Computed values

According to PBE, Ti$_{3}$CoNi$_{2}$GeSi$_{2}$ in Pm has a volume of 13.4 Å³/atom. At the PBEsol level, MnFeNi(110) in I4mm (film thickness 6.9 Å) shows a mean distance to the nearest neighbour of 2.376 Å, a distance between the film's outermost nuclei of 5.511 Å and a shortest distance between two atoms of 2.314 Å. At the PBEsol level, a neutral N vacancy defect (next to 2 Ge and 1 Hf) in HfGe$_{5}$N$_{8}$ in I-4 (supercell of 28 atoms) (remark: doubtful: the moment doesn't fit the electron count, so bands are partly filled on this k-mesh) shows a net spin moment of the cell of 0.682 μB and a largest spin moment on one atom of 0.082 μB. According to HSE06, a (001)-oriented film of YS (yttrium monosulfide) (about 11 Å thick, with gadolinium in place of the outermost yttrium) has a net moment of 1.78 μB/atom. According to PBE+D3(BJ), CuPt-ordered In$_{0.5}$Ga$_{0.5}$Sb in R3m (remark: doubtful: it includes the strain energy of another functional's geometry) has an energy of formation of -0.05 eV/atom. According to PET-OMat-S (machine-learned potential), Fe8Co4NiPd3 in Pmm2 has an elastic Debye temperature of 270.0 K. At the PET-OMat-S (machine-learned potential) level, TiWGe$_{2}$Si$_{2}$ in F222 shows a shear modulus (Hill average) of 112.7 GPa, a Young's modulus (Hill average) of 276.2 GPa, a Poisson's ratio (Hill average) of 0.226, a longitudinal speed of sound in a polycrystal of 6.248 km/s, a transverse speed of sound in a polycrystal of 3.720 km/s and an elastic Debye temperature of 500.3 K. According to PBE+D3(BJ), a substitutional As impurity at the Te site in NbMoSe$_{2}$Te$_{2}$ in P-6m2 (substituted fraction x = 1/8) has a lattice constant a of 3.367 Å, a lattice constant c of 13.40 Å, a mean distance from the doped site to its 3 nearest neighbours of 2.614 Å and a change in volume per atom of -1.618 %. At the PBEsol level, the (11-20) surface of ScInAlN3 in P3m1 (7.8 Å film) shows an electron affinity of 3.81 eV. According to PBE, a substitutional In impurity at the Si site (site 5 of 5) in ordered Ge$_{0.125}$Si$_{0.875}$ in C2/m (doped with 3.57% indium) has a lattice constant a of 15.65 Å, a lattice constant b of 7.825 Å, a lattice constant c of 5.528 Å, a mean distance from the doped site to its 4 nearest neighbours of 2.564 Å and a change in volume per atom of 1.811 %. At the GFN1-xTB (tight binding) level, SnSi$_{9}$Ge$_{2}$ in Fmm2 shows a volume of 24.2 Å³/atom. At the MACE-MPA-0 (machine-learned potential) level, RuCoSi$_{2}$ in P2$_{1}$ shows a lowest optical phonon at the zone centre (negative if imaginary) of 135.0 cm⁻¹.